Calculated properties

Calculations on Mn2TiTcO6 (space group R3) with HSE06 yield a bandgap calculated with the HSE06 hybrid functional of 3.00 eV.
With PET-OMat, harmonic (on a structure that the potential relaxed and DFT didn't), we obtain for Ba2TaMoO6 (space group Fm-3m) a lowest Γ-point optical phonon frequency from a machine-learned potential (negative if imaginary) of 91 cm-1, a maximum phonon frequency at Γ from a machine-learned interatomic potential (no NAC) of 798 cm-1, a lowest cell-doubling zone-boundary phonon frequency (MLIP, imaginary modes shown as negative) of 79 cm-1, a frequency of the most unstable phonon mode with a machine-learned interatomic potential (negative, or 0 if all modes are stable) of 0 cm-1, a phonon ω_max (MLIP) of 806 cm-1 and a ⟨ω_ph⟩ (ML potential) of 291 cm-1.
Calculations on tetragonal AlScSi (space group I41md, tetragonal) with r2SCAN yield a ρ of 3.01 g/cm³, a signed distance to the hull of all other phases (positive above) of 169 meV per atom, a cohesive energy of 4.55 eV per atom and a Fermi-level density of states of 0.12 per eV per atom.
Calculations on orthorhombic Pt2K3RbTe4 (space group Pmm2, orthorhombic) with an optimally tuned hybrid (PBE-based, with a spin-orbit correction) yield a calculated difference between the minimum direct gap and the fundamental gap with the optimally tuned hybrid functional of 0.70 eV.
With r2SCAN+U+rVV10, we obtain for triclinic MoVKCl6 (space group P1, triclinic) a cell volume per atom of 27.2 Å³/atom.
Calculations on monoclinic NbCsI4Cl2 (space group C2, monoclinic) with HSEsol yield a cell volume per atom of 42.6 Å³/atom.
With r2SCAN, we obtain for tetragonal Zn4Cu2PtRh (space group I4/mmm, tetragonal) a net spin moment of 0.00 Bohr magnetons per atom.
Calculations on orthorhombic BiPbBaSb (space group Pmmm, orthorhombic) with optB86b-vdW yield a net spin moment of 0.00 Bohr magnetons per atom.
Calculations on hexagonal Ir3LaGe2 (space group P6/mmm, hexagonal) with r2SCAN yield a formation energy of -0.72 eV per atom.
Calculations on orthorhombic Ra3O2F4 (space group Immm, orthorhombic) with r2SCAN+rVV10 yield a ρ of 6.90 g/cm³ and a cohesive energy of 4.87 eV per atom.
Calculations on trigonal TiMgN2 (space group P3m1, trigonal) with PBE yield a calculated smallest valence-to-conduction band separation at the same k-point of 1.78 eV.
Calculations on tetragonal InPa2Ge2 (space group P4/mbm, tetragonal) with r2SCAN yield a ρ of 10.63 g/cm³, a signed distance to the hull of all other phases (positive above) of 108 meV per atom, a cohesive energy of 4.93 eV per atom and a Fermi-level density of states of 1.02 per eV per atom.